According to r²SCAN+D3(BJ), SnO [Pmn21] (+6.75% shear strain between [100] and [001]) has a directionally averaged hole effective mass (harmonic mean) of 0.724 m_e, a strain energy of 7.737 meV per atom and a σ_shear of 1.914 GPa.
At the DFT (PBEsol) level, YCuSnS3 [P21/m] (+3% biaxial strain in the (001) plane, other dimensions held) shows a theoretical smallest valence-to-conduction band gap at the same k-point of 1.454 eV.